First-principles data

We ran rev-vdW-DF2 on FeNbS₄ [No. 10] (external pressure of 3 GPa) and found that its volume is 16.4 Å³/atom.
We ran DFT-LDA on Li₇Mg [No. 187] (remark: doubtful: the k-mesh, or the interpolation on it, may be too coarse) and found that its volume is 18.8 Å³/atom.